Simulation summary

## Mo₂Co₅Ni (Amm2)
HSE03 results
DOS near EF (about ±0.2 eV): 0.537 states/eV per atom
spin polarisation of the electronic states near the Fermi level: 57.44 %
largest local spin magnetic moment μ_spin: 1.474 Bohr magnetons

## Nb₃Mn₂Ag (P4/mmm)
rev-vdW-DF2 results
DOS near EF (about ±0.2 eV): 0.685 states/eV per atom

## RhPtAl₂ (P4/mmm)
vdW-DF results
DOS near EF (about ±0.2 eV): 0.326 states/eV per atom
mean carrier speed at the Fermi energy: 7.106 10⁵ m/s

## PbSiGe₂ (Pmm2), biaxially strained by -0.75% in the (001) plane
LAK results
DOS near EF (about ±0.2 eV): 0.044 states/eV per atom